Calculated properties

c-silicon, substitutional Cu atom
functional: HSE06
nearest-neighbour Cu–Si distance, charge state +1: 2.30 Å
off-centre displacement of the Cu atom at charge +1: 0.17 Å
nearest-neighbour Cu–Si distance, charge state 0: 2.27 Å
off-centre displacement of the Cu atom at charge 0: 0.12 Å
nearest-neighbour Cu–Si distance, charge state -1: 2.26 Å
off-centre displacement of the Cu atom at charge -1: 0.07 Å

aqueous cleavage of the Zn-O bond of Zn(OH)(H2O)2-OZn(OH)(H2O)2 (a cluster model of an oxide of In, Ga, Zn or Sn, such as IGZO or ITO) by HF with H3O⁺, explicit solvation by 3 extra waters, 1 molar etchant in preassociated form, bond from metal to entering group formed first
functional: ωB97M-V/C-PCM//B3LYP-D4
remark: this method missed its lab check; the change with temperature is unreliable; the metal has fewer neighbors than in many solids, so may react far more easily than its film; the metal may hold too few waters; ωB97M-V's barriers on metals are below measured ones; forms with a further bridge, which can be much lower, were left out
log10 of the Eyring rate constant per bond (s⁻¹) at 80 °C and 1 M preassociated etchant: 9.9

reaction H₂* + Cl* → HCl* + H* on Rh(111)
functional: RPBE//rev-vdW-DF2
remark: not checked against measurements
reaction energy at infinite separation of the adsorbed species: 0.76 eV

anatase TiO2 [I41/amd], Si migration by the vacancy mechanism, path: the lowest for long-range travel along one line, on Ti's site, paired with a vacancy of Ti, charge -4
functional: r2SCAN
remark: a rival form or path lies close; not checked against measurements
lowest principal value of the elastic dipole difference, saddle point minus orientation-averaged ground state (positive = expansive): -5.4 eV
middle eigenvalue of ΔP = P_saddle − ⟨P_ground state⟩, with ⟨ ⟩ the average over orientations (positive for lattice expansion): -4.9 eV
highest principal value of the activation elastic dipole tensor (saddle point minus orientation-averaged ground state, positive for expansion): 10.6 eV

low quartz (silicon dioxide), oxygen divacancy, charge +1, spin 1/2, about C1 symmetry, nucleus: Si with 4 O at 1.61 to 1.62 Å, 3.07 Å from the atom with the most spin
functional: PBEsol on HSE06 geometries
remark: this charge is never the stable one; the isotropic part lacks core polarization
Si-29 contact hyperfine constant: -26.7 MHz
anisotropic ²⁹Si hyperfine constant b (A∥ = a + 2b): -1.87 MHz

amorphous phase of In-Ga-Zn-O with 3:2:1 cation stoichiometry, O atom (bonded to 3 In; 2.53 Å from the defect) at an O vacancy (charge +2; the missing O was bonded to 4 In; nearest metals In at 2.4 Å, In at 2.6 Å, In at 2.6 Å, In at 2.7 Å and Ga at 3.8 Å)
functional: HSE06 on r2SCAN geometries
remark: such values missed their lab check; a learned potential made the glass
oxygen-17 quadrupolar coupling C_Q: 7.19 MHz

zincite (zinc(II) oxide), pair made of Zn-site Cu and the H interstitial, charge +1, spin 1/2, about Cs symmetry, nucleus: O with 4 Zn at 1.97 to 1.98 Å, 5.14 Å from the atom with the most spin
functional: HSE06
¹⁷O isotropic hyperfine coupling constant: -1.51 MHz
¹⁷O anisotropic HFCC A_aniso (A∥ = A_iso + 2A_aniso): -0.80 MHz
CQ(¹⁷O): -0.53 MHz
asymmetry parameter η: 0.16
site spin magnetisation (Voronoi-cell integration): 0.004 electrons
PAW-sphere p spin population of the atom: 0.004 electrons

NH₂/NH-terminated amorphous Si₃N₄ (4.3 NH₂/nm², 4.3 NH/nm²), reaction [C5H9O2]* + Ru(tmm)(CO)3 → [C5H9O2]Ru(tmm)(CO)2* + CO (Ru(tmm)(CO)3 = tricarbonyl(trimethylenemethane)ruthenium) at a full inhibitor layer of pivalic acid (bound by tBuCOOH + NH2* → C5H9O2* + NH3; 3.4 per nm²), less one molecule per cell,, slab cell with a surface area of 1.16 nm²
functional: ωB97M-V//r2SCAN+rVV10
remark: not checked against measurements; its edge-sharing tetrahedra may be unusually reactive; one patch of a glass that a learned potential made; the slab has a lower form
energy of the transition state with respect to the separated reactants: 0.90 eV
ETS − EIS, with the adsorbed state as initial state (IS): 1.72 eV
reaction energy before product desorption, relative to the separated reactants: 0.60 eV
net reaction energy with reactants and products at infinite separation: 0.62 eV

a 4-atom Mo cluster on bare α-Al2O3(0001), unreacted with the surface
functional: PBEsol
remark: the same calculation in r2SCAN+rVV10 missed its lab check; the flat form isn't level
energy of the heaped or upright form less the flat-lying form: 0.02 eV

bare Mo(110), reaction W(CO)6 → W(CO)5* + CO* (dissociative adsorption), 1.12 nm² cell
functional: RPBE//r2SCAN+rVV10
remark: not checked against measurements
adsorption energy prior to reaction, negative for binding: -2.18 eV
reaction energy relative to the separated reactants: -2.44 eV
reaction energy for the lowest-energy site found, from separated reactants to product: -2.76 eV

an extra Mo atom in amorphous MoN, relaxed from the largest voids, mean over sites
functional: RPBE on r2SCAN geometries
remark: the same calculation in r2SCAN missed its lab check; a learned potential made the glass; some hops don't start from their lowest state; single hops understate the barrier to diffusion
minimum migration energy for one hop: 1.09 eV
E_sol at the saddle point of the easiest hop, referenced to bulk Mo: 1.79 eV

M-phase (P21/c) Hf₀.₅Zr₀.₅O₂ (110) film with 8 layers of metal ions and vacuum on both sides, alternating Hf/Zr layers, coverage of 4 H₂O per 38 Å² surface cell on each side
functional: r2SCAN+rVV10
remark: not checked against measurements
tensile surface stress along the 5.27 Å in-plane lattice vector (compression negative): 0.34 N/m
surface stress ⊥ 5.27 Å cell edge (+ tensile, − compressive): 0.20 N/m
shear surface stress along the 5.27 Å cell edge (absolute value): 0.51 N/m

the gas-phase reaction SnMe3(OMe) → SnHMe3 + HCHO
functional: transition-state theory on ωB97M-V//PBE0-D3(BJ)
remark: not checked against measurements
decadic logarithm of k∞ in s⁻¹ at a temperature of 200 °C: -11.4
decadic logarithm of k∞ in s⁻¹ at a temperature of 300 °C: -7.1
decadic logarithm of k∞ in s⁻¹ at a temperature of 400 °C: -4.1

gaseous RhBr2, name: rhodium dibromide
functional: ωB97M-V//ωB97X-D3(BJ)
spin multiplicity of the ground state: 4

Ti(OiPr)4 adsorbed on bare W(110), non-dissociative adsorption, θ = 0.67 nm⁻²
functional: rev-vdW-DF2
shortest adsorbate–surface Ti–W distance: 2.67 Å

an isolated pair of neutral F and Cl atoms, lowest electronic state found, relative to the separate atoms
functional: scalar-relativistic r2SCAN
remark: not checked against measurements
interatomic potential energy U(r) at r = 0.1 Å: 11319.8 eV
interatomic potential energy U(r) at r = 0.125 Å: 7948.3 eV
interatomic potential energy U(r) at r = 0.15 Å: 5868.6 eV
interatomic potential energy U(r) at r = 0.2 Å: 3477.2 eV
interatomic potential energy U(r) at r = 0.25 Å: 2191.4 eV
interatomic potential energy U(r) at r = 0.3 Å: 1450.3 eV

gas-phase reaction Ga(NEtMe)3 + H2O → Ga(NEtMe)2(OH) + HNEtMe
functional: CCSD(T)//PBE0-D3(BJ)
remark: not checked against measurements
reaction enthalpy at 298 K: -25.7 kJ mol⁻¹

dissociative ionization of gaseous Al(OAc)₃ by electron impact to give Al(OAc)₂, rearranged OAc⁺ and 2 outgoing electrons
functional: B2GP-PLYP-D3(BJ)//ωB97X-D3(BJ)
remark: not checked against measurements
Eth (thermochemical, 0 K): 13.59 eV

zinc-blende InP [F-43m], F on P's site, charge +2, F relaxed off the site, no free-carrier scattering, 1e20 defects/cm³
functional: PBEsol (partly with r2SCAN force constants) + T-matrix and Boltzmann transport
remark: the same calculation in r2SCAN missed its lab check on dopants that give free carriers; rough, as an atom is too loosely held to be harmonic
lattice thermal conductivity at room temperature with defect scattering from the mass difference only: 49.9 W m-1 K-1

the gas-phase dissociative ionization e⁻ + GaH(NH2)2 → GaH(NH2) + NH2⁺ + 2 e⁻
functional: PBE0-D3(BJ)//ωB97X-D3(BJ)
remark: not checked against measurements
Eth (thermochemical, 0 K): 14.84 eV

Hf₀.₅Zr₀.₅O₂ (polar orthorhombic, Pca2_1) co-doped with Y on 6.25% and Ce on 3.12% of cation sites, with charge-compensating vacancies on 1.56% of the O sublattice, zero external stress, one Zr₁₅Hf₁₄Y₂CeO₆₃ SQS supercell, one domain, index 1 for the long axis and 3 for the polar axis, pointing along P relative to fluorite
functional: LDA
remark: not checked against measurements
d33: -3.0 pm/V
d31: 0.5 pm/V
d32: -3.0 pm/V
d15: -0.4 pm/V
d24: 9.1 pm/V
substrate-clamped piezoelectric response d33,f along c: -3.93 pm/V

bare (001) surface of C54-TiSi₂, C atom (in C12H29N3Ta; bonded to N and 3 C) of reacted Ta(NtBu)(NEt2)3 (split into C12H29N3Ta (on Si and Ti) and C4H10N (on Si and Ti)), areal coverage of 0.64 per square nanometer
functional: r2SCAN ΔSCF on r2SCAN+rVV10 geometries
remark: not checked against measurements; the thin slab distorts; the surface is metastable, as it has a lower form; other products may be lower
core-level C 1s binding-energy shift (relative to C bonded to N and 3 C in gaseous Ta(NtBu)(NEt2)3, after adding the adsorbate-free surface's work function): -0.78 eV
initial-state part of the C 1s shift (relative to C bonded to N and 3 C in gaseous Ta(NtBu)(NEt2)3, after adding the adsorbate-free surface's work function): 0.81 eV
final-state (screening) part of the C 1s shift (relative to C bonded to N and 3 C in gaseous Ta(NtBu)(NEt2)3, after adding the adsorbate-free surface's work function): -1.59 eV

missing oxygen atom in a low-density amorphous InGaZnO₄ network of 5.24 g/cm³, averaged over 4 O sites, each coordinated by 1 In, 1 Ga and 1 Zn
functional: HSE06
remark: a learned potential made the glass; not checked against measurements; the RPA puts such levels lower in energy
(+2/0) defect level below the bottom of the conduction band: 0.60 eV
Ec − E(+2/0), both charge states taken after any downhill hop: 0.24 eV
trap depth of ε(+2/0) below the CBM, no hop between the two charge states: 0.60 eV

nitrided SiO2 on Si0.75Ge0.25(110) strained to Si, model's 2 Si atoms bonded to two Si, one Ge and one H in the Si0.75Ge0.25 in a stack
functional: PBEsol on HSE06 geometries
remark: atoms' shifts narrowly missed their lab check; one small model of the interface; the frozen core made Si's shifts 12% too large in test molecules
mean initial-state Si 2p core-level shift (CLS), referenced to the average BE inside the Si₀.₇₅Ge₀.₂₅: -0.32 eV
initial-state Si 2p XPS shift (minimum, referenced to the average peak position inside the Si₀.₇₅Ge₀.₂₅): -0.38 eV
maximum initial-state chemical shift of the Si 2p binding energy from its average inside the Si₀.₇₅Ge₀.₂₅: -0.27 eV